| Crystal | Symmetry | System | Theory | Remark | Result |
|---|---|---|---|---|---|
| hexagonal ruthenium (Ru) | P6₃/mmc | interstitial O paired with Cl sitting off-centre in the Ru vacancy, supercell size: 96 sites | r2SCAN | not checked against measurements; may include binding to the vacancy beside Cl; the interaction reaches far, so further shells and periodic images may matter | E_bind for the most energetically favourable geometry found (positive if bound) 1.428 eV |
| Mo | Im-3m, #229 | interstitial N paired with W substituting for Mo, 108 atoms in the defect-free supercell | RPBE on rescaled r²SCAN geometries | not checked against measurements | E_bind for the most energetically favourable geometry found (positive if bound) 0.013 eV |
| Rh | Fm-3m, #225 | interstitial N paired with Cu substituting for Rh, 108 atoms in the defect-free supercell | r2SCAN | not checked against measurements | E_bind for the most energetically favourable geometry found (positive if bound) 0.176 eV |
| single Ta atom on freestanding 1T-SnS2 monolayer with one S vacancy in the top S layer | - | - | r²SCAN+rVV10 | this method missed its lab check; may not be converged; at its deepest site the atom has taken the place of one Sn, which it pushed off | binding energy at the most stable site, relative to the free atom (positive = bound) 9.02 eV; adsorption energy at the most stable site relative to bulk Ta, negative if more stable than the bulk -0.71 eV; most favourable site energy, adatom on the perfect sheet taken as zero -1.96 eV |
| Al | Fm-3m, #225 | complex of substitutional Cu_Al with off-centre F_Al, supercell of 108 sites, pair distance 4.26 Å, ideal sites 2.82 Å apart, no shared host neighbours, F with 3 neighbouring Al | RPBE on rescaled r²SCAN geometries | the same calculation in r2SCAN missed its lab check on indium's pairs in Cu and Ag; may include binding to the vacancy beside F; may not be converged with the k-mesh | E_bind (> 0 attractive, < 0 repulsive) -0.001 eV |
| RuAl | Pm-3m, #221 | interstitial C paired with Cu substituting for Ru, CsCl prototype, 108-site supercell, pair distance 4.70 Å, 1 common host neighbour, C coordinated by 2 Al and 4 Ru | PBEsol on rescaled r²SCAN geometries | not checked against measurements | E_bind (> 0 attractive, < 0 repulsive) -0.070 eV |
| Ir | Fm-3m | Cu-N pair (Cu on Ir's site and interstitial N), 108-site supercell, 4.25 Å apart, sharing 1 host neighbour, N beside 4 Ir | r2SCAN | not checked against measurements | E_bind (> 0 attractive, < 0 repulsive) 0.074 eV |
| one vanadium atom on an unsupported 1H-MoTe2 monolayer with a pair of tellurium vacancies stacked directly above one another in the two faces | - | - | rev-vdW-DF2 on r²SCAN+rVV10 geometries | the same calculation in r2SCAN+rVV10 missed its lab check | binding energy at the most stable site, relative to the free atom (positive = bound) 4.53 eV; E_TS − E_free atom for penetration through the sheet -3.61 eV; most favourable site energy, adatom on the perfect sheet taken as zero -2.52 eV; saddle-point energy for permeation through the sheet, relative to an adatom on the pristine sheet -1.60 eV |
| one Sr atom on free-standing graphene with a six-atom hole (one ring) whose 6 rim atoms each carry one F | - | - | rev-vdW-DF2 on r²SCAN+rVV10 geometries | the same calculation in r2SCAN+rVV10 missed its lab check; a lower state that displaces an atom of the sheet isn't counted | binding energy at the most stable site, relative to the free atom (positive = bound) 1.32 eV; most favourable site energy, adatom on the perfect sheet taken as zero -0.38 eV |
| one yttrium atom on an unsupported 1H-MoTe2 monolayer with a pair of tellurium vacancies stacked directly above one another in the two faces | - | - | rev-vdW-DF2 on r²SCAN+rVV10 geometries | the same calculation in r2SCAN+rVV10 missed its lab check; at its deepest site the atom has taken the place of one Mo, which it pushed off | binding energy at the most stable site, relative to the free atom (positive = bound) 4.80 eV; most favourable site energy, adatom on the perfect sheet taken as zero -2.92 eV |
| one Zr atom on unsupported monolayer 1H-MoS2 with a 21.8° tilt boundary of pentagon-heptagon pairs, Mo-Mo bonded | - | - | HSE06+rVV10 on r²SCAN+rVV10 geometries | the same calculation in r2SCAN+rVV10 missed its lab check | binding energy at the most stable site, relative to the free atom (positive = bound) 7.42 eV; E_TS − E_free atom for penetration through the sheet -5.65 eV; most favourable site energy, adatom on the perfect sheet taken as zero -4.29 eV; saddle-point energy for permeation through the sheet, relative to an adatom on the pristine sheet -2.52 eV |
| Cu | Fm-3m | Ta-S pair (Ta on Cu's site and S on Cu's site), 108-site supercell | PBEsol on rescaled r²SCAN geometries | the same calculation in r2SCAN missed its lab check on indium's pairs in Cu and Ag; the interaction reaches far, so further shells and periodic images may matter | E_bind for the most energetically favourable geometry found (positive if bound) 0.285 eV |
| Co | Fm-3m, #225 | interstitial N paired with Ti substituting for Co, 108 atoms in the defect-free supercell | r2SCAN | not checked against measurements; r2SCAN overstates cobalt's moment | E_bind for the most energetically favourable geometry found (positive if bound) 0.823 eV |
| one Ca atom on free-standing pristine monolayer 1T-ZrS2 | - | - | RPBE on r²SCAN+rVV10 geometries | the same calculation in r2SCAN+rVV10 missed its lab check | binding energy at the most stable site, relative to the free atom (positive = bound) 3.44 eV |
| single Hf atom on freestanding 1T-TiS2 monolayer with two S vacancies at nearest sites on opposite faces | - | - | rev-vdW-DF2 on r²SCAN+rVV10 geometries | the same calculation in r2SCAN+rVV10 missed its lab check; the empty opening is metastable; at its deepest site the atom has taken the place of one Ti, which it pushed off; a lower state that displaces an atom of the sheet isn't counted | binding energy at the most stable site, relative to the free atom (positive = bound) 7.15 eV; most favourable site energy, adatom on the perfect sheet taken as zero -0.48 eV |
| single F atom on freestanding graphene with a pore formed by removing one C₆ ring and replacing the 6 edge atoms with N | - | - | rev-vdW-DF2 on r²SCAN+rVV10 geometries | barely checked against measurements | binding energy at the most stable site (relative to the free atom, positive if bound) 1.85 eV; deepest-site binding energy relative to ½ F2 (negative if favourable) -0.67 eV; energy of the most stable site referenced to the pristine-sheet adatom 0.04 eV |
| Nb | Im-3m, #229 | interstitial O paired with Ti substituting for Nb, 108 atoms in the defect-free supercell | PBEsol on rescaled r²SCAN geometries | not checked against measurements | E_bind for the most energetically favourable geometry found (positive if bound) 0.541 eV |
| single Cs atom on freestanding 1T-TiS2 monolayer with one S vacancy in the top S layer | - | - | rev-vdW-DF2 on r²SCAN+rVV10 geometries | the same calculation in r2SCAN+rVV10 missed its lab check | binding energy at the most stable site, relative to the free atom (positive = bound) 3.36 eV; E_TS − E_free atom for penetration through the sheet 2.54 eV; most favourable site energy, adatom on the perfect sheet taken as zero 0.04 eV; saddle-point energy for permeation through the sheet, relative to an adatom on the pristine sheet 5.94 eV |